{"formula": "Sc4AgAl3", "sg": "No. 47", "xc": "TPSS", "mean density of states in a window of roughly ±0.2 eV centred on EF [states/eV per atom]": 0.690}
{"formula": "TiNiPd2", "sg": "No. 123", "case": "at 3 GPa", "xc": "PET-OMat-S (machine-learned potential)", "remark": "without LO-TO splitting", "highest Γ-point phonon frequency [cm-1]": 229}
{"formula": "Ti2HgCl4", "sg": "No. 12", "case": "at 1.5 GPa", "xc": "HSE06+D3(BJ)", "calculated lowest direct band-gap energy E_dir [eV]": 0.889}
{"formula": "ordered CdS0.8Te0.2", "sg": "No. 119", "xc": "HSE", "calculated electronic band gap [eV]": 1.32, "experiment": "CdS0.8Te0.2 (alloy): optical gap 2.0 eV (film, direct allowed transition, Tauc plot)"}
{"formula": "ordered Si0.5Ge0.5", "sg": "No. 4", "case": "-1% uniaxial strain along [100]", "xc": "r²SCAN", "elastic strain energy [meV per atom]": 1.173, "uniaxial tensile stress (negative in compression) [GPa]": -1.910}
{"formula": "TiNiSi4", "sg": "P4/mmm", "xc": "SCAN+rVV10", "average volume per atom [Å^3/atom]": 14.4}
{"formula": "ordered Ba0.25Ca0.75Al2", "sg": "No. 156", "xc": "PET-OMat-S (machine-learned potential)", "VRH shear modulus G [GPa]": 36.68, "Hill-averaged Young's modulus [GPa]": 88.07, "stiffness matrix element C11 [GPa]": 103.5, "stiffness matrix element C12 [GPa]": 19.15, "stiffness matrix element C13 [GPa]": 26.26, "stiffness matrix element C33 [GPa]": 91.02}
{"formula": "Rh3Ga", "sg": "No. 221", "xc": "GGA-PBEsol", "average volume per atom [Å^3/atom]": 13.6}
{"formula": "MgZn4Se3Te2", "sg": "No. 160", "case": "+2% biaxial strain in the (0001) plane", "xc": "r²SCAN", "lowest q = 0 optical phonon frequency ν_opt (minus sign if imaginary) [cm-1]": 29.61}
{"formula": "TiAu2", "sg": "No. 139", "case": "+1.2% biaxial strain in the (100) plane", "xc": "r²SCAN+D3(BJ)", "magnetization M [μ_B/atom]": 0.19}
{"formula": "Cs2TlCl3", "sg": "Immm", "case": "-0.75% biaxial strain in the (001) plane", "xc": "r²SCAN", "remark": "without LO-TO splitting", "highest Γ-point phonon frequency [cm-1]": 132}
{"formula": "CuLu3Sb2Te2", "sg": "No. 115", "xc": "HSE", "calculated electronic band gap [eV]": 1.78}